With rev-vdW-DF2, we obtain for AlI3(a) → AlI2(a) + I(a) on the Mo(110) facet (remark: this method missed its lab check; the barrier may be too low, as DFT didn't follow the whole path; it probably has a faster way to split; no saddle, as the path falls straight to the products; a reactant or product has no intact minimum) an E_max of the proposed path vs. gas-phase reactant of -4.33 eV.
Calculations on O3(a) → O2(a) + O(a) on the Ir(211) facet with optB88-vdW//rev-vdW-DF2 (remark: the same calculation in rev-vdW-DF2 missed its lab check; it probably has a faster way to split; no saddle, as the path falls straight to the products) yield an E_max of the proposed path vs. gas-phase reactant of -3.63 eV.
Calculations on the reaction SiH3F* → SiH2F* + H* on Ru(0001) with optB88-vdW//rev-vdW-DF2 (remark: the same calculation in rev-vdW-DF2 missed its lab check; it probably has a faster way to split; no saddle, as the path falls straight to the products; a reactant or product has no intact minimum; further bonds break past the saddle) yield an E_max of the proposed path vs. gas-phase reactant of -2.78 eV.
Calculations on the reaction O2* → 2 O* on Al-terminated RuAl(100) precovered with 16.7 O per nm² (1.07 nm² cell) with optB88-vdW//rev-vdW-DF2 (remark: the same calculation in rev-vdW-DF2 missed its lab check on clean surfaces' barriers; the layer has a lower arrangement that the search missed; the barrier may be too high, as the path starts above the reactants' lowest state; the surface itself rearranges; counts from the reactant's rearranged layer; the top may be too high, as its layer is in a higher form than the reactant's; any barrier to entering the layer is left out; no saddle was found on the path) yield an E_max of the proposed path vs. gas-phase reactant of -2.62 eV.